{"formula": "Cu3Zn", "sg": "Pm-3m", "case": "(111) surface, 8.4 Å film", "xc": "MVS", "density of states within about 0.2 eV of the Fermi level [states/eV per atom]": 0.400}
{"formula": "BaMg₅Ga₂(010) surface", "sg": "Immm", "case": "12.2 Å thick", "xc": "mBEEF", "remark": "doubtful", "density of states within about 0.2 eV of the Fermi level [states/eV per atom]": 0.453}
{"formula": "GdCrO4", "sg": "I41/amd", "case": "(110) surface, 7.6 Å film", "xc": "DFT-PBEsol", "remark": "doubtful: the average over energy may be far from the value at the Fermi level itself, and can even change the other way", "density of states within about 0.2 eV of the Fermi level [states/eV per atom]": 0.558}
{"formula": "Y₅GeTe₄(001) surface", "sg": "I4/m", "case": "12.0 Å thick", "xc": "r²SCAN+rVV10", "density of states within about 0.2 eV of the Fermi level [states/eV per atom]": 0.492}
{"formula": "ScSnO₂", "sg": "R-3m", "xc": "DFT (LDA)", "density of states within about 0.2 eV of the Fermi level [states/eV per atom]": 0.107}
{"formula": "Ba₂CaAu(11-20) surface", "sg": "R3m", "case": "8.9 Å thick", "xc": "r²SCAN+SOC", "density of states within about 0.2 eV of the Fermi level [states/eV per atom]": 1.152}
{"formula": "Ba₂Cu₃BiO₆(101) surface", "sg": "P4/mmm", "case": "11.0 Å thick", "xc": "DFT-r2SCAN", "density of states within about 0.2 eV of the Fermi level [states/eV per atom]": 0.396}
{"formula": "HfTiNi2", "sg": "P21/m", "case": "(010) surface, 4.0 Å film", "xc": "DFT-r2SCAN", "density of states within about 0.2 eV of the Fermi level [states/eV per atom]": 0.953}
{"formula": "Y₃ScIr₄", "sg": "P4/mmm", "xc": "DFT-r2SCAN", "remark": "doubtful", "density of states within about 0.2 eV of the Fermi level [states/eV per atom]": 0.333}
{"formula": "Mo4Cr3", "sg": "I4/mmm", "xc": "HISS", "density of states within about 0.2 eV of the Fermi level [states/eV per atom]": 0.439}
{"formula": "CaMgPd(100) surface", "sg": "Pnma", "case": "14.5 Å thick", "xc": "DFT-HSE06", "density of states within about 0.2 eV of the Fermi level [states/eV per atom]": 0.350}
{"formula": "CaNiIn₂", "case": "slab cut parallel to the (001) plane, thickness ~8 Å, Al replacing the outermost In atoms", "xc": "DFT-r2SCAN", "remark": "doubtful", "density of states within about 0.2 eV of the Fermi level [states/eV per atom]": 0.574}
{"formula": "Nb₂VMo(110) surface", "sg": "Fm-3m", "case": "6.7 Å thick", "xc": "GAM", "density of states within about 0.2 eV of the Fermi level [states/eV per atom]": 1.343}
{"formula": "SrMgZn2", "sg": "R-3m", "xc": "TASK", "density of states within about 0.2 eV of the Fermi level [states/eV per atom]": 0.433, "mean Fermi velocity [10⁵ m/s]": 6.416}
{"formula": "HfZrVS6", "sg": "Cm", "case": "sheet, 1 layer", "xc": "DFT (LDA)", "density of states within about 0.2 eV of the Fermi level [states/eV per atom]": 0.515, "spin polarisation near the Fermi level [%]": 98.94, "largest spin moment on one atom [μB]": 0.982}
{"formula": "BaPt₂As(110) surface", "sg": "I-42d", "case": "5.5 Å thick", "xc": "MS-B86bl", "density of states within about 0.2 eV of the Fermi level [states/eV per atom]": 0.368}
{"formula": "Ta2Ru3Al", "sg": "P4/mmm", "xc": "DFT-HSE06", "density of states within about 0.2 eV of the Fermi level [states/eV per atom]": 0.549}
{"formula": "Ca₂Ni₂Zn(100) surface", "sg": "Immm", "case": "6.1 Å thick", "xc": "DFT (LDA)", "remark": "doubtful", "density of states within about 0.2 eV of the Fermi level [states/eV per atom]": 0.578}
{"formula": "Hf₂ZrC₂N(10-10) surface", "sg": "P-3m1", "case": "5.6 Å thick", "xc": "DFT-HSE06", "density of states within about 0.2 eV of the Fermi level [states/eV per atom]": 0.373}
{"formula": "Ru₂Co(11-20) surface", "sg": "P-6m2", "case": "7.9 Å thick", "xc": "BLYP", "density of states within about 0.2 eV of the Fermi level [states/eV per atom]": 1.468, "spin polarisation near the Fermi level [%]": -17.28, "largest spin moment on one atom [μB]": 1.664}
{"formula": "MgSc₂Au₄In(11-20) surface", "sg": "R-3m", "case": "4.7 Å thick", "xc": "DFT-PBEsol", "density of states within about 0.2 eV of the Fermi level [states/eV per atom]": 0.679}
{"formula": "ScPd", "case": "slab cut parallel to the (110) plane, thickness ~9 Å, Zr replacing the outermost Sc atoms", "xc": "DFT-HSE06", "density of states within about 0.2 eV of the Fermi level [states/eV per atom]": 0.634}
{"formula": "AuAsTe", "sg": "Cm", "xc": "DFT-PBEsol", "density of states within about 0.2 eV of the Fermi level [states/eV per atom]": 0.311, "mean Fermi velocity [10⁵ m/s]": 7.141}
{"formula": "Pd3Ge4", "sg": "R-3m", "case": "(11-20) surface, 3.9 Å film", "xc": "DFT-PBEsol", "remark": "doubtful", "density of states within about 0.2 eV of the Fermi level [states/eV per atom]": 0.510}